When an O atom (bonded to 2 In and 2 Zn; 2.76 Å from the defect) at an O vacancy holding one H (charge +1; as H on metal; the missing O was bonded to 1 Ga and 2 Zn; nearest metals Ga at 1.8 Å, Zn at 2.0 Å, Zn at 2.3 Å, Zn at 2.9 Å and Zn at 3.2 Å) in non-crystalline In–Ga–Zn oxide with [In]:[Ga]:[Zn] = 5:1:3 is calculated with LAK on r2SCAN geometries (remark: such values missed their lab check; a learned potential made the glass; the sign means little, as η is near 1), the ¹⁷O C_Q is -1.38 MHz.
We ran B2GP-PLYP-D3(BJ)//ωB97X-D3(BJ) on the gas-phase ion-pair formation e⁻ + Zr(NH2)3(NMe2) → Zr(NH2)3⁺ + NMe2⁻ + e⁻ (remark: not checked against measurements) and found that its thermochemical reaction threshold ΔE(0 K) is 9.10 eV.
We ran DD-PBE0 on HSE06 geometries on W on In's site next to a vacancy of In in InGaZnO4 (P2/m) (Ga and Zn ordered in rows, charge +1, spin 1/2, on the In site with 6 O at a mean 2.19 Å and the In site with 6 O at a mean 2.19 Å, about C1 symmetry, nucleus: In with 6 O at 2.12 to 2.25 Å, 2.22 Å from the atom with the most spin) (remark: the isotropic part lacks core polarization) and found that its ¹¹⁵In isotropic hyperfine constant is -82.9 MHz and its b(¹¹⁵In) (A∥ = a + 2b) is -2.19 MHz.
We ran harmonic transition-state theory on rev-vdW-DF2 on the H2O + F → HF + OH reaction with all species adsorbed on W(110) (remark: this method missed its lab check on barriers) and found that its lg(k_rev/s⁻¹) at 300 °C, site-normalised, unit coverages is 10.9.
We ran ωB97M(2)//PBE0-D3(BJ) on the gas-phase reaction BMe3(PH3) → BMe3 + PH3 (remark: this method missed its lab check) and found that its BDE at 298 K is 8.9 kJ mol⁻¹.
When N_O in amorphous In-Ga-Zn-O (In:Ga:Zn = 2:3:1) (site: O, original bonds: O–Ga 1.85 Å, O–Ga 2.02 Å, O–In 2.09 Å) is calculated with HSE06 (relaxed in HSE06) (remark: a learned potential made the glass; not checked against measurements, and a related check on crystals missed; one site in one model), the donor ionization energy (+1/0) is 0.44 eV and the charge-state transition level (+1/0) referenced to the VBM is 2.25 eV.
When wurtzite GaN with Li on 16.7% of the cation sites and Nb on 16.7% of the cation sites (stress-free, one quasi-random Ga32Li8Nb8N48 cell) is calculated with DFT-HSE06 (remark: not checked against measurements), the lattice constant a is 3.263 Å and the c-axis lattice parameter is 5.140 Å.
When the gas-phase reaction WF5(NMe2) → WF5 + NMe2 is calculated with a collision-limit estimate on r2SCAN-D4//PBE0-D3(BJ) (remark: not checked against measurements), the common logarithm of an upper bound on the high-pressure-limit rate constant in s⁻¹ at 200 °C is -14.3, the common logarithm of an upper bound on the high-pressure-limit rate constant in s⁻¹ at 300 °C is -8.3 and the common logarithm of an upper bound on the high-pressure-limit rate constant in s⁻¹ at 400 °C is -4.1.
We ran DFT (LDA) on layered hexagonal Al0.67Sc0.33N, held flat, with Ge substituted on 12.5% of cation sites and 4.17% of cation sites left vacant for charge compensation (fully relaxed, single Al24Sc16Ge6N48 SQS) (remark: not checked against measurements) and found that its E − Ewz is 68.8 meV per formula unit.
We ran RPBE + Boltzmann transport with electron-phonon scattering on NiAs-type IrSn (P63/mmc) (remark: the same calculation in r2SCAN missed its lab check on Hall coefficients for a constant mean free path) and found that its weak-field ordinary Hall coefficient at 295 K with the magnetic field along the a axis is 0.050 ×10⁻¹⁰ m³/C, its ordinary weak-field Hall coefficient at 295 K with the field along the c axis (negative for electron-like carriers) is -0.778 ×10⁻¹⁰ m³/C, its directionally averaged low-field Hall coefficient R0 at T = 295 K is -0.226 ×10⁻¹⁰ m³/C and its Hall mobility μH limited by electron-phonon scattering (T = 295 K, from orientationally averaged quantities) is 2.2 cm2/V·s.
We ran DFT-r2SCAN on an As-on-Ga antisite defect in gallium arsenide (net magnetization 0 μB (q = +2), 1 μB (q = +1)) (remark: such values missed their lab check) and found that its emission linewidth at 0 K for electron capture by the +2 charge state is 0.13 eV.
When an In atom (bonded to 6 O at 2.08 to 2.31 Å) in glassy In2O3 (non-defective cell, melt-quench realization 1) is calculated with LAK on r2SCAN geometries (remark: such values missed their lab check, which had only other elements; a learned potential made the glass), the ¹¹⁵In nuclear quadrupole coupling constant (C_Q) is 234 MHz.